[r2SCAN-D4//ωB97X-D3(BJ)] Au + OH dissociation channel of the isolated Au(OH) molecule (remark: not checked against measurements): bond dissociation energy D_0 = 2.49 eV
[LAK on r2SCAN geometries] amorphous 2:1:1 indium-gallium-zinc oxide, Zn atom (bonded to 4 O and 1 H; to 5 O without the defect; 2.07 Å from the defect) at an O vacancy holding one H (charge +1; as H on metal; the missing O was bonded to 1 In, 1 Ga and 1 Zn; nearest metals Ga at 1.7 Å, Zn at 2.1 Å, In at 2.1 Å, In at 3.6 Å and In at 3.8 Å) (remark: such values missed their lab check; a learned potential made the glass): C_Q (e²qQ/h) of ⁶⁷Zn = -16.6 MHz